Calculated properties

* orthorhombic SiO(SO4) (P212121, no. 19): DFT-r2SCAN heat of formation -1.88 eV per atom
* tetragonal Zr2N (I41/amd, no. 141), (105) face: r2SCAN+rVV10 E_vac − E_F 2.91 eV